Compound	Functional	Remark	Thermochemical onset at 0 K [eV]
gas-phase dissociative electron attachment e⁻ + Ti(vinyl)(NMe2)3 → Ti(NMe2)3⁻ + C2H3	r²SCAN-D4//ωB97X-D3(BJ)	not checked against measurements; a ground state's spin is unsure	3.09
gas-phase dissociative electron attachment e⁻ + ScCl2(OtBu) → ScCl(OtBu) + Cl⁻	CCSD(T)//ωB97X-D3(BJ)	not checked against measurements	1.79